Relaxed structures from a DFT study of CHOH adsorbed on Ru(0001) precovered with 5.9 CH3 per nm²

They can include metastable forms and reference structures, such as a clean host or a free molecule. Learned potentials proposed many of the starting structures, and made any amorphous part.

A slab (C7H20ORu64), relaxed in rev-vdW-DF2 with the first 32 atoms held:
92
Lattice="10.8425 0 0 -5.4212 9.3898 0 0 0 22.5" pbc="T T F"
Ru 0 1.565 6
Ru 2.711 1.565 6
Ru 5.421 1.565 6
Ru 8.132 1.565 6
Ru -1.355 3.912 6
Ru 1.355 3.912 6
Ru 4.066 3.912 6
Ru 6.777 3.912 6
Ru -2.711 6.26 6
Ru 0 6.26 6
Ru 2.711 6.26 6
Ru 5.421 6.26 6
Ru -4.066 8.607 6
Ru -1.355 8.607 6
Ru 1.355 8.607 6
Ru 4.066 8.607 6
Ru 1.355 0.783 8.138
Ru 4.066 0.783 8.138
Ru 6.777 0.783 8.138
Ru 9.487 0.783 8.138
Ru 0 3.13 8.138
Ru 2.711 3.13 8.138
Ru 5.421 3.13 8.138
Ru 8.132 3.13 8.138
Ru -1.355 5.477 8.138
Ru 1.355 5.477 8.138
Ru 4.066 5.477 8.138
Ru 6.777 5.477 8.138
Ru -2.711 7.825 8.138
Ru 0 7.825 8.138
Ru 2.711 7.825 8.138
Ru 5.421 7.825 8.138
Ru 6.777 3.895 10.237
Ru -0.001 6.259 10.242
Ru 0.007 1.564 10.261
Ru 2.722 1.58 10.283
Ru 5.413 1.587 10.274
Ru 8.137 1.569 10.271
Ru -1.347 3.902 10.277
Ru 1.369 3.895 10.264
Ru 4.08 3.89 10.258
Ru -2.709 6.249 10.258
Ru 2.717 6.248 10.265
Ru 5.427 6.261 10.286
Ru -4.075 8.597 10.263
Ru -1.342 8.6 10.261
Ru 1.35 8.607 10.26
Ru 4.084 8.601 10.263
Ru 1.379 0.73 12.322
Ru 4.039 0.739 12.332
Ru 6.797 0.752 12.322
Ru 9.454 0.762 12.327
Ru 0.027 3.124 12.338
Ru 8.114 3.128 12.328
Ru -1.317 5.496 12.328
Ru 1.318 5.521 12.312
Ru 4.051 5.478 12.316
Ru 6.777 5.465 12.316
Ru -0.001 7.781 12.33
Ru -2.711 7.851 12.306
Ru 2.707 7.874 12.309
Ru 5.415 7.79 12.383
Ru 2.64 3.096 12.533
Ru 5.433 3.128 12.512
C 8.091 0.021 14.044
C 4.032 3.445 13.982
C 6.85 3.787 14.073
C -0.023 6.331 14.075
C -2.654 9.3 14.053
H 7.944 3.422 14.23
H 0.176 3.131 14.265
C 1.338 3.128 14.284
H 6.925 4.897 14.326
O 3.938 4.846 14.448
H 1.858 0.382 14.489
H 3.657 0.442 14.483
H 7.191 0.551 14.46
H 8.989 0.551 14.46
H -0.912 5.794 14.498
H 0.883 5.873 14.53
H -0.072 7.377 14.483
C 5.392 7.653 14.533
H -2.626 8.261 14.472
H 2.666 8.39 14.499
H 1.553 2.249 14.908
H 4.065 2.812 14.892
H 6.358 3.328 14.947
H 1.575 4.028 14.869
H 4.752 5.098 14.935
H 6.235 7.051 14.912
H 4.45 7.222 14.905
H 5.486 8.663 14.962

A slab (C7H20ORu64), relaxed in rev-vdW-DF2 with the first 32 atoms held:
92
Lattice="10.8425 0 0 -5.4212 9.3898 0 0 0 22.5" pbc="T T F"
Ru 0 1.565 6
Ru 2.711 1.565 6
Ru 5.421 1.565 6
Ru 8.132 1.565 6
Ru -1.355 3.912 6
Ru 1.355 3.912 6
Ru 4.066 3.912 6
Ru 6.777 3.912 6
Ru -2.711 6.26 6
Ru 0 6.26 6
Ru 2.711 6.26 6
Ru 5.421 6.26 6
Ru -4.066 8.607 6
Ru -1.355 8.607 6
Ru 1.355 8.607 6
Ru 4.066 8.607 6
Ru 1.355 0.783 8.138
Ru 4.066 0.783 8.138
Ru 6.777 0.783 8.138
Ru 9.487 0.783 8.138
Ru 0 3.13 8.138
Ru 2.711 3.13 8.138
Ru 5.421 3.13 8.138
Ru 8.132 3.13 8.138
Ru -1.355 5.477 8.138
Ru 1.355 5.477 8.138
Ru 4.066 5.477 8.138
Ru 6.777 5.477 8.138
Ru -2.711 7.825 8.138
Ru 0 7.825 8.138
Ru 2.711 7.825 8.138
Ru 5.421 7.825 8.138
Ru -0.003 1.567 10.238
Ru 0.001 6.26 10.249
Ru 2.706 1.565 10.268
Ru 5.435 1.571 10.271
Ru 8.133 1.559 10.264
Ru -1.336 3.905 10.265
Ru 1.356 3.896 10.264
Ru 4.089 3.904 10.268
Ru 6.765 3.913 10.265
Ru -2.705 6.257 10.266
Ru 2.721 6.264 10.265
Ru 5.429 6.259 10.262
Ru -4.078 8.605 10.275
Ru -1.341 8.588 10.265
Ru 1.361 8.6 10.255
Ru 4.091 8.603 10.265
Ru 4.055 0.776 12.305
Ru 2.728 3.189 12.328
Ru 8.125 3.192 12.345
Ru -1.361 5.438 12.336
Ru 1.371 5.44 12.326
Ru 4.042 5.457 12.316
Ru 6.812 5.468 12.324
Ru 0.034 7.819 12.334
Ru -2.715 7.853 12.322
Ru 2.708 7.864 12.343
Ru 1.43 0.746 12.437
Ru 6.771 0.728 12.372
Ru 9.506 0.772 12.396
Ru 5.421 3.101 12.383
Ru 0.016 3.172 12.376
Ru 5.395 7.762 12.396
H 8.155 1.548 13.363
C 0.031 1.577 13.624
C 2.668 4.706 14.053
C -2.678 4.766 14.065
C 1.276 8.539 14.083
C -2.696 9.384 14.072
H 3.746 0.43 14.323
H -2.592 8.269 14.311
H 0.397 7.914 14.425
C 5.405 2.985 14.534
H 2.637 3.686 14.51
H 1.763 5.237 14.458
H 3.561 5.218 14.486
H -1.779 5.317 14.46
H 7.269 5.313 14.458
C 5.279 7.599 14.544
H 2.188 8.03 14.489
H 6.611 0.116 14.622
H 8.163 3.775 14.568
H 2.062 0.371 14.866
H 6.285 2.443 14.911
H 4.505 2.486 14.92
H 5.431 4.009 14.94
H 6.092 6.976 14.947
H 4.326 7.183 14.905
O 0.068 1.712 14.987
H 5.381 8.614 14.951
H -0.845 1.641 15.332

A slab (C7H20ORu64), relaxed in rev-vdW-DF2 with the first 32 atoms held:
92
Lattice="10.8425 0 0 -5.4212 9.3898 0 0 0 22.5" pbc="T T F"
Ru 0 1.565 6
Ru 2.711 1.565 6
Ru 5.421 1.565 6
Ru 8.132 1.565 6
Ru -1.355 3.912 6
Ru 1.355 3.912 6
Ru 4.066 3.912 6
Ru 6.777 3.912 6
Ru -2.711 6.26 6
Ru 0 6.26 6
Ru 2.711 6.26 6
Ru 5.421 6.26 6
Ru -4.066 8.607 6
Ru -1.355 8.607 6
Ru 1.355 8.607 6
Ru 4.066 8.607 6
Ru 1.355 0.783 8.138
Ru 4.066 0.783 8.138
Ru 6.777 0.783 8.138
Ru 9.487 0.783 8.138
Ru 0 3.13 8.138
Ru 2.711 3.13 8.138
Ru 5.421 3.13 8.138
Ru 8.132 3.13 8.138
Ru -1.355 5.477 8.138
Ru 1.355 5.477 8.138
Ru 4.066 5.477 8.138
Ru 6.777 5.477 8.138
Ru -2.711 7.825 8.138
Ru 0 7.825 8.138
Ru 2.711 7.825 8.138
Ru 5.421 7.825 8.138
Ru 1.353 3.899 10.249
Ru 0 6.257 10.246
Ru 0.006 1.574 10.263
Ru 2.716 1.567 10.254
Ru 5.422 1.585 10.269
Ru 8.138 1.57 10.267
Ru -1.339 3.905 10.277
Ru 4.078 3.889 10.262
Ru 6.767 3.899 10.258
Ru -2.711 6.253 10.265
Ru 2.718 6.256 10.267
Ru 5.429 6.261 10.28
Ru -4.068 8.602 10.268
Ru -1.336 8.593 10.266
Ru 1.352 8.601 10.267
Ru 4.084 8.601 10.263
Ru 4.048 0.741 12.316
Ru 6.804 0.746 12.317
Ru 1.401 0.778 12.33
Ru 9.459 0.763 12.32
Ru 8.107 3.142 12.328
Ru -1.33 5.489 12.341
Ru 1.326 5.485 12.327
Ru 4.071 5.479 12.314
Ru 6.786 5.486 12.306
Ru 0.008 7.77 12.345
Ru -2.703 7.859 12.322
Ru 2.713 7.867 12.317
Ru 0.028 3.092 12.388
Ru 2.752 3.138 12.351
Ru 5.43 7.795 12.377
Ru 5.449 3.126 12.541
C 2.753 0.025 14.05
C 3.927 3.435 13.977
C 8.103 0.009 14.05
C 0.024 6.257 14.059
C 6.798 3.466 14.23
H 7.925 3.218 14.269
O 3.881 4.831 14.448
H 3.669 0.516 14.47
H 7.198 0.517 14.474
H 8.993 0.532 14.482
H 1.879 0.583 14.474
C 0.082 2.928 14.547
H -0.879 5.744 14.481
H 0.915 5.725 14.484
H 0.03 7.287 14.503
C 5.455 7.6 14.521
H -2.698 8.389 14.494
H 2.683 8.368 14.487
H 6.762 4.493 14.657
H -0.074 1.898 14.901
H 3.94 2.782 14.871
H 1.052 3.281 14.925
H 6.268 6.94 14.872
H 4.497 7.214 14.9
H 6.402 2.768 14.987
H -0.716 3.557 14.972
H 4.688 5.034 14.97
H 5.618 8.593 14.969

A slab (C7H20ORu64), relaxed in rev-vdW-DF2 with the first 32 atoms held:
92
Lattice="10.8425 0 0 -5.4212 9.3898 0 0 0 22.5" pbc="T T F"
Ru 0 1.565 6
Ru 2.711 1.565 6
Ru 5.421 1.565 6
Ru 8.132 1.565 6
Ru -1.355 3.912 6
Ru 1.355 3.912 6
Ru 4.066 3.912 6
Ru 6.777 3.912 6
Ru -2.711 6.26 6
Ru 0 6.26 6
Ru 2.711 6.26 6
Ru 5.421 6.26 6
Ru -4.066 8.607 6
Ru -1.355 8.607 6
Ru 1.355 8.607 6
Ru 4.066 8.607 6
Ru 1.355 0.783 8.138
Ru 4.066 0.783 8.138
Ru 6.777 0.783 8.138
Ru 9.487 0.783 8.138
Ru 0 3.13 8.138
Ru 2.711 3.13 8.138
Ru 5.421 3.13 8.138
Ru 8.132 3.13 8.138
Ru -1.355 5.477 8.138
Ru 1.355 5.477 8.138
Ru 4.066 5.477 8.138
Ru 6.777 5.477 8.138
Ru -2.711 7.825 8.138
Ru 0 7.825 8.138
Ru 2.711 7.825 8.138
Ru 5.421 7.825 8.138
Ru 5.433 6.25 10.248
Ru 4.056 8.605 10.249
Ru 0.014 1.552 10.256
Ru 2.704 1.568 10.252
Ru 5.42 1.574 10.263
Ru 8.148 1.57 10.257
Ru -1.332 3.909 10.276
Ru 1.351 3.897 10.276
Ru 4.091 3.901 10.261
Ru 6.766 3.912 10.263
Ru -2.694 6.261 10.273
Ru -0.001 6.259 10.254
Ru 2.715 6.275 10.265
Ru -4.059 8.617 10.272
Ru -1.354 8.606 10.261
Ru 1.373 8.593 10.267
Ru 6.731 0.749 12.343
Ru 4.072 0.764 12.337
Ru 2.732 3.167 12.333
Ru 8.104 3.157 12.316
Ru -1.336 5.446 12.341
Ru 1.404 5.473 12.318
Ru 4.032 5.457 12.311
Ru 6.79 5.512 12.32
Ru -2.757 7.833 12.342
Ru 5.444 7.79 12.315
Ru -0.001 7.859 12.328
Ru 1.389 0.795 12.376
Ru 9.497 0.769 12.396
Ru 5.453 3.157 12.383
Ru 2.756 7.852 12.394
Ru -0.03 3.204 12.498
H 8.13 1.506 13.369
C 0.019 1.529 13.667
C 2.732 4.702 14.034
C -0.074 9.351 14.04
C -4.066 7.061 14.054
C -0.826 4.216 14.264
H -1.238 5.295 14.293
H 4.399 0.45 14.412
H 2.713 3.654 14.445
H -0.117 8.289 14.421
C 5.658 3.25 14.524
H 1.848 5.237 14.463
H 3.627 5.192 14.485
H 6.811 6.039 14.506
H -3.168 7.605 14.461
H 5.892 7.584 14.497
C 2.875 7.918 14.544
H 6.183 0.448 14.584
H -1.61 3.611 14.751
H 6.625 2.851 14.87
H 5.555 4.273 14.917
H 3.73 7.339 14.922
H 2.978 8.948 14.916
O 0.005 1.388 15.02
H 4.855 2.632 14.96
H 0.03 4.299 14.954
H 1.953 7.477 14.957
H 0.703 1.951 15.415

A slab (C7H20ORu64), relaxed in rev-vdW-DF2 with the first 32 atoms held:
92
Lattice="10.8425 0 0 -5.4212 9.3898 0 0 0 22.5" pbc="T T F"
Ru 0 1.565 6
Ru 2.711 1.565 6
Ru 5.421 1.565 6
Ru 8.132 1.565 6
Ru -1.355 3.912 6
Ru 1.355 3.912 6
Ru 4.066 3.912 6
Ru 6.777 3.912 6
Ru -2.711 6.26 6
Ru 0 6.26 6
Ru 2.711 6.26 6
Ru 5.421 6.26 6
Ru -4.066 8.607 6
Ru -1.355 8.607 6
Ru 1.355 8.607 6
Ru 4.066 8.607 6
Ru 1.355 0.783 8.138
Ru 4.066 0.783 8.138
Ru 6.777 0.783 8.138
Ru 9.487 0.783 8.138
Ru 0 3.13 8.138
Ru 2.711 3.13 8.138
Ru 5.421 3.13 8.138
Ru 8.132 3.13 8.138
Ru -1.355 5.477 8.138
Ru 1.355 5.477 8.138
Ru 4.066 5.477 8.138
Ru 6.777 5.477 8.138
Ru -2.711 7.825 8.138
Ru 0 7.825 8.138
Ru 2.711 7.825 8.138
Ru 5.421 7.825 8.138
Ru 4.063 3.918 10.242
Ru -0.001 1.559 10.252
Ru 2.72 1.566 10.27
Ru 5.41 1.567 10.267
Ru 8.14 1.571 10.259
Ru -1.362 3.905 10.266
Ru 1.38 3.914 10.281
Ru 6.783 3.904 10.275
Ru 2.73 6.228 10.286
Ru -2.709 6.257 10.27
Ru 0.002 6.262 10.252
Ru 5.407 6.262 10.261
Ru -4.062 8.609 10.27
Ru -1.351 8.613 10.268
Ru 1.347 8.608 10.257
Ru 4.081 8.601 10.263
Ru 1.354 0.795 12.326
Ru 6.802 0.769 12.31
Ru 9.437 0.755 12.325
Ru -0.003 3.121 12.309
Ru 5.413 3.131 12.313
Ru -1.328 5.5 12.33
Ru 1.315 5.513 12.343
Ru 6.791 5.471 12.3
Ru -2.716 7.819 12.3
Ru -0.022 7.779 12.332
Ru 2.697 7.87 12.302
Ru 4.075 0.729 12.378
Ru 8.13 3.163 12.363
Ru 5.427 7.785 12.351
Ru 2.627 3.107 12.48
Ru 4.078 5.521 12.525
C 8.126 0.003 14.043
C 3.667 4.106 13.951
C 1.297 2.335 14.066
C 0.005 6.244 14.094
C 4.948 6.531 14.247
H 1.148 1.213 14.274
H 0.259 2.785 14.263
H 5.41 7.597 14.27
O 4.898 3.435 14.422
C 4.023 0.379 14.515
H 7.246 0.548 14.47
H 9.033 0.514 14.468
C 8.04 3.441 14.497
H -0.888 5.721 14.517
H 0.904 5.722 14.513
H 0.007 7.267 14.537
H 2.685 8.368 14.489
H 5.724 5.908 14.729
H 4.648 2.55 14.772
H 7.747 4.46 14.801
H -1.966 8.859 14.784
H 5.031 0.265 14.948
H 1.868 2.667 14.947
H 7.293 2.748 14.913
H -1.822 3.223 14.948
H 3.12 4.42 14.863
H 3.5 1.201 15.038
H 4.109 6.639 14.954
